First-principles data

r2SCAN run on CrYO4F (C2/m) finished: avg. Bader vol. (Y) = 11.9 Å3, avg. Bader vol. (Cr) = 7.2 Å3, avg. Bader vol. (O) = 16.1 Å3, avg. Bader vol. (F) = 16.0 Å3
r2SCAN+U shifted to the HSE06 gap run on AgFeS2O8 (C2/m) finished: refractive index extrapolated to infinite wavelength = 1.80, ε_inf = 3.24, RI at 589 nm = 1.88, long-wavelength birefringence = 0.041, optical anisotropy Δn (589 nm) = 0.088, direct absorption edge (α = 1 μm⁻¹) = 2.59 eV